Sr6As3ICl2 [C2/m]
functional: PBEsol+D3(BJ)
remark: doubtful: it includes the strain energy of another functional's geometry
ΔE_mix vs. R-3m Sr2AsCl and R-3m Sr2AsI: 16.58 meV atom⁻¹